First-principles data

1. hafnium cobalt nickel germanide HfCo5NiGe6 in Cmm2, P = 10 GPa: r2SCAN meta-GGA magnetic moment per atom 0.08 Bohr magnetons per atom